Simulation summary

1. CaCu5-type ThIr5(0001) covered by fluorite-type DyH2(111): r2SCAN+rVV10 work of separation per unit area 3.73 J/m2, shortest interatomic distance across the interface 1.69 Å, junction contact potential -2.33 eV
2. hexagonal Mo2GaC(10-10) covered by CrB-type TaB(010): r2SCAN+rVV10 work of separation per unit area 4.30 J/m2, shortest interatomic distance across the interface 2.20 Å, junction contact potential 0.28 eV